Crystal  Case  Theory  Remark  Result
α-cristobalite SiO2(101) with 4.9 single silanols per nm²  surface O atom (bonded to H and Si, and to In of the adsorbate; donating an H bond to O; 0.2 Å below the adsorbate-free surface's top heavy atom) beside intact adsorbed InMe3, coverage 0.61 per nm²  r2SCAN+rVV10  -  O-H bond distance 0.97 angstrom; O-Si bond distance 1.65 angstrom; r(O_surf–In_ads) 2.46 angstrom; H-bond distance between its own H and the accepting O atom 2.26 angstrom
hydroxylated α-Al2O3 (0001) facet with bridge-bonded OH at a surface concentration of 15.3/nm²  surface O atom (bonded to H and 2 Al, and to Al of the adsorbate; level with the adsorbate-free surface's top heavy atom; one of 2 alike) beside the adsorbed product of the step O-AlCl2* + H2O → O-AlCl(OH)* + HCl (earlier: AlCl3 monomer binds at O-H and loses Cl as HCl), adsorbed at an areal density of 0.73/nm²  r2SCAN+rVV10  the product may have lower forms  O-H bond distance 0.97 angstrom; minimum O–Al bond length 1.90 angstrom; longest O-Al bond distance 2.00 angstrom; r(O_surf–Al_ads) 1.99 angstrom
amorphous InGaZnO4 bearing 6.9 OH groups per square nanometer  surface O atom (bonded to H and Zn, and to Si of the adsorbate; donating an H bond to O; 0.8 Å below the adsorbate-free surface's top heavy atom; one of 2 alike) beside intact adsorbed Si2Cl6, adsorbed at an areal density of 0.86/nm²  r2SCAN+rVV10  one small patch, and a learned potential made the glass; the surface is metastable, as it has a lower form; at best metastable, as a reacted form is lower; a bond of the surface opens  O-H bond distance 0.98 angstrom; O-Zn bond distance 1.96 angstrom; r(O_surf–Si_ads) 1.75 angstrom; H-bond distance between its own H and the accepting O atom 1.87 angstrom
hydroxylated monoclinic HfO2(001), with 7.6 bridging OH per nm²  surface O atom (bonded to H and 2 Hf; level with the surface's top heavy atom; one of 4 alike)  r2SCAN+rVV10  -  O-H bond distance 0.96 angstrom; minimum O–Hf bond length 2.13 angstrom; longest O-Hf bond distance 2.20 angstrom